{"compound": "HfTiN₂", "space_group": "P-6m2", "system": "neutral B interstitial, 36-atom simulation cell", "method": "DFT (PBE)", "DOS within ~0.4 eV of EF [states/eV per atom]": 0.326}
{"compound": "Fe₂Pt₃Pd₃", "space_group": "P4mm", "method": "r2SCAN meta-GGA", "DOS within ~0.4 eV of EF [states/eV per atom]": 0.766, "spin polarisation in the vicinity of the Fermi level [%]": -36.28, "highest spin moment of any atom [μ_B]": 3.528}
{"compound": "W₂MoGeSi₅", "space_group": "Cm", "system": "neutral Ge-on-Si antisite defect (next to 3 Mo, 5 Si and 2 W), 27-atom simulation cell", "method": "DFT (PBE)", "DOS within ~0.4 eV of EF [states/eV per atom]": 0.162}
{"compound": "orthorhombic PtSi", "space_group": "Pnma", "system": "In substituting for Si, 25% In", "method": "DFT (PBEsol)", "DOS within ~0.4 eV of EF [states/eV per atom]": 0.227}
{"compound": "NbSiAs", "space_group": "P4/nmm", "system": "Si-site Ge, 1/8 substitution", "method": "r2SCAN meta-GGA", "DOS within ~0.4 eV of EF [states/eV per atom]": 0.226}
{"compound": "Hf2SSe2Te", "space_group": "P3m1", "system": "neutral Se-on-S antisite, 24-atom cell", "method": "r²SCAN+D3(BJ)", "remark": "doubtful: the average over energy may be far from the value at the Fermi level itself, and can even change the other way", "DOS within ~0.4 eV of EF [states/eV per atom]": 0.304}
{"compound": "B2 RuAl", "space_group": "Pm-3m", "system": "Si substituting for Al, 1 in 16", "method": "r2SCAN meta-GGA", "DOS within ~0.4 eV of EF [states/eV per atom]": 0.668}
{"compound": "TaW₂MoSi₈", "space_group": "P2/m", "system": "neutral B interstitial, 24-atom simulation cell", "method": "r2SCAN meta-GGA", "DOS within ~0.4 eV of EF [states/eV per atom]": 0.160}
{"compound": "NbWS₃Se", "space_group": "C2/m", "method": "PBE+D3(BJ)", "remark": "doubtful", "DOS within ~0.4 eV of EF [states/eV per atom]": 0.463}
{"compound": "L12 YAl₃", "system": "Y-site Ca, Ca doping level: 25%", "method": "AM05", "DOS within ~0.4 eV of EF [states/eV per atom]": 0.321}
{"compound": "Nb₂GaC MAX phase", "system": "neutral Nb vacancy, 32-atom simulation cell", "method": "DFT (PBE)", "DOS within ~0.4 eV of EF [states/eV per atom]": 0.415}
{"compound": "NiSi2", "space_group": "R-3m", "system": "Sb substituting for Si, under -2% of biaxial strain in the (111) plane, 6.25% Sb", "method": "DFT (PBE)", "DOS within ~0.4 eV of EF [states/eV per atom]": 0.342}
{"compound": "AlB2-type TiB₂", "method": "WC", "DOS within ~0.4 eV of EF [states/eV per atom]": 0.130}
{"compound": "Ge3Si3C2", "space_group": "R3m", "system": "Sb substituting for Si (next to 3 C and 1 Si), 1 in 12", "method": "PW91", "DOS within ~0.4 eV of EF [states/eV per atom]": 0.140}
{"compound": "EuTiO3", "space_group": "I4/mcm", "method": "DFT-LDA", "remark": "doubtful", "DOS within ~0.4 eV of EF [states/eV per atom]": 0.818, "spin polarisation in the vicinity of the Fermi level [%]": 70.00}
{"compound": "Nb₂W₂Se₅Te₃", "space_group": "P3m1", "system": "Te-site Sb (site 1 of 3), 1/9 substitution", "method": "r²SCAN+rVV10", "remark": "doubtful", "DOS within ~0.4 eV of EF [states/eV per atom]": 0.523}
{"compound": "SnGe9", "space_group": "Cm", "system": "neutral Ge vacancy (site 5 of 9), 30-atom cell", "method": "DFT (PBEsol)", "DOS within ~0.4 eV of EF [states/eV per atom]": 0.221}
{"compound": "Mg₂AlIn", "space_group": "P2/m", "system": "Al-site Si, 1/8 substitution", "method": "DFT (PBEsol)", "DOS within ~0.4 eV of EF [states/eV per atom]": 0.410}
{"compound": "In2GaSeS3", "space_group": "P3m1", "method": "r²SCAN+D3(BJ)", "DOS within ~0.4 eV of EF [states/eV per atom]": 0.374}
{"compound": "ZrTaNb₂N₄", "space_group": "P-6m2", "method": "r2SCAN meta-GGA", "DOS within ~0.4 eV of EF [states/eV per atom]": 0.250}
{"compound": "Ir₃RuSe₈", "space_group": "R-3", "method": "DFT-LDA", "remark": "doubtful", "DOS within ~0.4 eV of EF [states/eV per atom]": 0.615}
{"compound": "In₄Al₂N₅P", "space_group": "Cm", "system": "Al-site Ge (site 2 of 2), 1/4 substitution", "method": "r²SCAN+D3(BJ)", "DOS within ~0.4 eV of EF [states/eV per atom]": 0.081}
{"compound": "YNiAl", "space_group": "P-62m", "method": "r2SCAN meta-GGA", "DOS within ~0.4 eV of EF [states/eV per atom]": 0.695}
{"compound": "Sn2Ge5Si", "space_group": "P3m1", "system": "P substituting for Ge (site 1 of 5), 5% P", "method": "DFT (PBEsol)", "remark": "doubtful", "DOS within ~0.4 eV of EF [states/eV per atom]": 0.175}
{"compound": "Hf₂TiNb₃N₆", "space_group": "P3m1", "method": "PBE+SOC", "DOS within ~0.4 eV of EF [states/eV per atom]": 0.323}
{"compound": "PtNiGeSi", "space_group": "Pmn2₁", "method": "revTPSS", "DOS within ~0.4 eV of EF [states/eV per atom]": 0.290}
{"compound": "CoNi₄Si₁₀", "space_group": "Immm", "method": "DFT-LDA", "DOS within ~0.4 eV of EF [states/eV per atom]": 0.235}
{"compound": "Ta2TiMoS8", "space_group": "Pmm2", "system": "neutral Ta vacancy (site 2 of 2), 24-atom cell", "method": "r²SCAN+D3(BJ)", "DOS within ~0.4 eV of EF [states/eV per atom]": 0.552}
{"compound": "Zr₂AlN MAX phase", "system": "N-site C, 1/8 substitution", "method": "AM05", "DOS within ~0.4 eV of EF [states/eV per atom]": 0.376}
{"compound": "TiNbAl₆", "space_group": "C2/m", "system": "Al-site In (next to 8 Al, 1 Nb and 3 Ti), 1/18 substitution", "method": "PW91", "DOS within ~0.4 eV of EF [states/eV per atom]": 0.328}
{"compound": "W₂Mo₂STe₇", "space_group": "Pm", "method": "PBE+rVV10L", "DOS within ~0.4 eV of EF [states/eV per atom]": 0.347}
{"compound": "Ti₂NP", "space_group": "R-3m", "system": "P-site Se, Se doping level: 25%", "method": "optB88-vdW", "remark": "doubtful: the average over energy may be far from the value at the Fermi level itself, and can even change the other way", "DOS within ~0.4 eV of EF [states/eV per atom]": 0.466}